First-principles data

* AgBa4Zn3 (space group Pmm2): r2SCAN meta-GGA spectral width of the hyperbolic regime 0.00 eV, mean ε2 over 800–2500 nm (interband only, no Drude term) 30
* Ag2NaSrTe4 (space group I4mm): r2SCAN+rVV10 mean atomic volume 28 A^3/atom
* C15H18ClF2NO (space group C2): r2SCAN+rVV10 shifted to the HSE06 gap direct absorption edge (α = 1 μm⁻¹) 5.11 eV, computed absorption onset energy minus bandgap 0.07 eV, direct absorption edge (α = 10 μm⁻¹) 5.31 eV, direct optical absorption coefficient α at λ = 589 nm 0.00 per μm, limiting efficiency of a 0.5-micrometre-thick solar cell based on the direct absorption spectrum 0.0 %
* AgO8W2Y (space group P-1): r2SCAN meta-GGA 2p-projected electron count per O site in the occupied bands 4.8, centroid of the occupied O 2p PDOS (E_VBM = 0) -4.12 eV
* La2Pd4Zn3In (space group P-4m2): r2SCAN meta-GGA formation energy per atom -0.7 eV atom⁻¹
* F8In2Zn3 (space group C2/m): r2SCAN+rVV10 G 7.7 GPa, elastic modulus (E) 20.8 GPa, Poisson's ratio 0.35, mass per unit volume 4.48 g/cc, bulk modulus 18.2 GPa, elastic anisotropy (universal index) 7.3
* B3CsF12Pb (space group Cm): r2SCAN shifted to the HSE06 gap + SOC n(0) 1.42, electronic contribution to the dielectric constant 2.03, n at 589 nm 1.43, long-wavelength refractive-index anisotropy 0.007, Δn(589 nm) 0.007, Abbe number (νd) 69
* In3PaTe6Y2 (space group C2/m): r2SCAN+rVV10 magnitude of the Pa spin magnetic moment with spin-orbit coupling 1.27 μB